Calculated properties

* C2H3ClOS (space group Pnma): r2SCAN+rVV10 computed minimum direct band gap 4.18 eV
* SnSO4 (stannous sulfate) (space group P-1): HSE computed minimum direct band gap 4.51 eV, computed band gap with SOC 4.44 eV, computed direct band gap with SOC 4.48 eV
* Cd2Ti3O8 (space group C2/m): HSE computed minimum direct band gap 4.25 eV, computed band gap with SOC 4.12 eV
* Rb4MgBr6 (space group R-3c): HSE computed minimum direct band gap 5.28 eV, computed band gap with SOC 5.12 eV, computed direct band gap with SOC 5.12 eV
* K4Ni3O6 (space group P1): HSE computed minimum direct band gap 2.15 eV
* Cs3TeO3F3 (space group R3): HSE computed minimum direct band gap 4.78 eV, computed band gap with SOC 4.79 eV, computed direct band gap with SOC 4.79 eV
* Ba3NiO5 (space group I4/mcm): HSE computed minimum direct band gap 0.29 eV
* Li2SeBr6 (space group P-31m): HSE computed minimum direct band gap 3.00 eV, computed band gap with SOC 2.78 eV, computed direct band gap with SOC 2.78 eV
* RbGeClF2 (space group P21/m): HSE computed minimum direct band gap 4.47 eV, computed band gap with SOC 4.45 eV
* Sr2InZrS5 (space group Cmc21): HSE computed minimum direct band gap 0.59 eV
* NaNb2WO8 (space group P-1): HSE computed minimum direct band gap 1.12 eV
* BaV4O9 (space group P2/c): HSE computed minimum direct band gap 2.55 eV